β-Si3N4(0001) with 6.0 NH2/nm² and 6.0 NH/nm², band of the antisymmetric N-H stretch of NH2 bonded to Si (one mode per cell) at the reacting site after the step N-H* + MoF6 → N-MoF5* + HF, 1.5 nm² cell; DFT-PBEsol (remark: not checked against measurements; the product may have lower forms; rough, from few k-points); absolute IR intensity A per cell (E ∥ surface, both directions summed): 63 km/mol
Si(100)-(2×1), with one NH2 and one H on each dimer, and every NH2 on the same side of the row, band of the antisymmetric Si-N stretch of NH bonded to two Si (one mode per cell) at the reacting site after the step N-H* + SiMe3(NMe2) → N-SiMe3* + HNMe2, 1.2 nm² cell; DFT-PBEsol (remark: not checked against measurements; the product may have lower forms); out-of-plane IR intensity per cell: 110 km/mol